crystal  case  method  remark  shortest bond length Ru-Al [Å]  longest bond length Ru-Al [Å]  shortest bond length Ru-Ru [Å]  longest bond length Ru-Ru [Å]  shortest bond length Ru-C (to the adsorbate) [Å]  longest bond length Ru-C (to the adsorbate) [Å]
bare RuAl (110) substrate  surface Ru atom (bonded to 6 Al and 4 Ru, and to 2 C and Ru of the adsorbate; 0.3 Å above the adsorbate-free surface's top heavy atom) beside reacted RuCp2 (split into C10H9Ru (on Al and Ru) and H (on Ru)), surface coverage 1.00 nm⁻²  r2SCAN+rVV10  other products may be lower  2.58  2.79  2.93  3.17  2.13  2.34